* NbVO5 (P-1): r2SCAN crystal density 4.07 g/cm^3, E_compound − E_competing phases 72 meV atom⁻¹, cohesive energy (E_coh) 6.26 eV per atom